La3Rh2IrSn3 (P-62m)
functional: DFT-r2SCAN
modulus of rigidity: 33.3 GPa
Young's modulus of elasticity: 90.1 GPa
ν: 0.35
density ρ: 9.36 g/cm³
bulk modulus: 103 GPa
A_U: 0.45